Calculated properties

With r2SCAN on HSE06 geometries, we obtain for Ti on Hf's site next to a vacancy of Si in HfSiO4 in I41/amd (charge -1, spin 1/2, about C2v symmetry, nucleus: Si with 4 O at 1.62 to 1.64 Å, 3.36 Å from the atom with the most spin, mean of 2 alike) (remark: the isotropic part lacks core polarization) an isotropic HFCC of ²⁹Si of 0.28 MHz and a ²⁹Si anisotropic HFCC A_aniso (A∥ = A_iso + 2A_aniso) of -0.38 MHz.

With PBEsol, we obtain for w-ZnS:Ca with Ca at 25% of cation sites (single-domain, fully relaxed Zn₃₆Ca₁₂S₄₈ supercell, one special quasi-random structure) (remark: not checked against measurements) a substrate-clamped piezoelectric response d33,f along c of 9.10 pm/V.

Calculations on an In atom (bonded to 6 O; 3.24 Å from the defect) at an O vacancy (charge +2; the missing O was bonded to 1 In and 3 Zn; nearest metals Zn at 2.3 Å, In at 2.3 Å, Zn at 2.6 Å, Zn at 2.7 Å and Zn at 2.7 Å) in indium zinc oxide (amorphous, 1 In per 3 Zn) with r2SCAN (remark: such values missed their lab check, which had only other elements; a learned potential made the glass; the sign means little, as η is near 1) yield a C_Q(¹¹⁵In) of 186 MHz and a quadrupolar asymmetry of 0.92.

Calculations on F on C's site next to Si on C's site in 4H-SiC in P63mc (in its lowest form at each charge) with HSE06 (remark: not checked against measurements) yield a formation energy relative to the unstrained crystal at -1.5% hydrostatic volume strain, charge +3, Fermi energy at the valence band edge of 451 meV, a formation energy relative to the unstrained crystal at +1.5% hydrostatic volume strain, charge +3, Fermi energy at the valence band edge of -444 meV, a strain-induced shift in formation energy under -2% in-plane biaxial strain on (001), q = +3, EF = E_VBM of 1232 meV, a strain-induced shift in formation energy under +2% in-plane biaxial strain on (001), q = +3, EF = E_VBM of -747 meV, a formation enthalpy change of the defect in charge state +3 with uniaxial loading along [100] to -1% strain, preferred orientation, Fermi energy at the valence-band edge of 331 meV and a formation enthalpy change of the defect in charge state +3 with uniaxial loading along [100] to +1% strain, preferred orientation, Fermi energy at the valence-band edge of -150 meV.